DFT results

compound  symmetry  functional  result
Ba2EuBiO6  P-1  DFT (r2SCAN)  average Bader volume of Ba 23.8 Å3; average Bader volume of Eu 14.5 Å3; average Bader volume of Bi 12.2 Å3; average Bader volume of O 14.7 Å3
GeI6SrTl2  R3, no. 146  r2SCAN+rVV10  average Bader volume of Tl 35.5 Å3; average Bader volume of Sr 20.4 Å3; average Bader volume of Ge 19.3 Å3; average Bader volume of I 51.8 Å3
ScNi2Sb2  P4/nmm  DFT (r2SCAN)  average Bader volume of Sc 13.2 Å3; average Bader volume of Ni 15.6 Å3; average Bader volume of Sb 24.6 Å3
Au6HfTi  C2/m, no. 12  DFT (r2SCAN)  average Bader volume of Hf 12.7 Å3; average Bader volume of Ti 10.4 Å3; average Bader volume of Au 19.5 Å3
Ge4La2MgZn3  P-4m2, no. 115  DFT (r2SCAN)  average Bader volume of La 23.5 Å3; average Bader volume of Mg 6.6 Å3; average Bader volume of Zn 16.1 Å3; average Bader volume of Ge 25.9 Å3
AlCrV4  P2/m, no. 10  DFT (r2SCAN)  average Bader volume of V 13.0 Å3; average Bader volume of Cr 14.0 Å3; average Bader volume of Al 14.9 Å3
C18H15BrNO3P  P-1, no. 2  r2SCAN+rVV10  average Bader volume of C 11.3 Å3; average Bader volume of H 6.3 Å3; average Bader volume of P 3.0 Å3; average Bader volume of O 15.4 Å3; average Bader volume of N 14.8 Å3; average Bader volume of Br 36.7 Å3
CaO5SiTi  C2/c, no. 15  DFT (r2SCAN)  average Bader volume of Ca 11.9 Å3; average Bader volume of Ti 6.7 Å3; average Bader volume of Si 2.8 Å3; average Bader volume of O 14.1 Å3
Ni3Rh3Ta2  Pmmm, no. 47  DFT (r2SCAN)  average Bader volume of Ta 12.3 Å3; average Bader volume of Ni 11.7 Å3; average Bader volume of Rh 15.5 Å3
Ga3RuSc2  P63/mmc, no. 194  DFT (r2SCAN)  average Bader volume of Sc 11.9 Å3; average Bader volume of Ru 22.6 Å3; average Bader volume of Ga 17.8 Å3
Sn2BiSb2  R-3m  r2SCAN+rVV10  average Bader volume of Sn 27.4 Å3; average Bader volume of Bi 30.2 Å3; average Bader volume of Sb 31.7 Å3
CsSSeY  P-3m1, no. 164  r2SCAN+rVV10  average Bader volume of Cs 35.7 Å3; average Bader volume of Y 15.1 Å3; average Bader volume of Se 36.7 Å3; average Bader volume of S 33.3 Å3